formula, case, theory, remark, result
pair of neutral Mn and Cs atoms in vacuum, "energies in the center-of-mass system, collision at zero impact parameter, lowest state found", scalar-relativistic PBE0, not checked against measurements, distance of closest approach (at 1 eV) 2.561 Å; distance of closest approach (at 3 eV) 2.108 Å; distance of closest approach (at 10 eV) 1.715 Å; distance of closest approach (at 30 eV) 1.416 Å; distance of closest approach (at 100 eV) 1.115 Å; distance of closest approach (at 300 eV) 0.868 Å
pair of neutral F and Ba atoms in vacuum, "energies in the center-of-mass system, collision at zero impact parameter, lowest state found", scalar-relativistic MP2, not checked against measurements, distance of closest approach (at 1000 eV) 0.4935 Å; distance of closest approach (at 3000 eV) 0.3266 Å
pair of neutral Ni and Nb atoms in vacuum, "energies in the center-of-mass system, collision at zero impact parameter, lowest state found", scalar-relativistic r2SCAN, not checked against measurements, distance of closest approach (at 1 eV) 1.651 Å; distance of closest approach (at 3 eV) 1.573 Å; distance of closest approach (at 10 eV) 1.422 Å; distance of closest approach (at 30 eV) 1.237 Å; distance of closest approach (at 100 eV) 1.009 Å; distance of closest approach (at 300 eV) 0.801 Å
pair of neutral Se and Rb atoms in vacuum, "energies in the center-of-mass system, collision at zero impact parameter, lowest state found", scalar-relativistic CCSD(T), not checked against measurements, distance of closest approach (at 1 eV) 2.124 Å; distance of closest approach (at 3 eV) 1.990 Å; distance of closest approach (at 10 eV) 1.735 Å; distance of closest approach (at 30 eV) 1.439 Å; distance of closest approach (at 100 eV) 1.129 Å; distance of closest approach (at 300 eV) 0.856 Å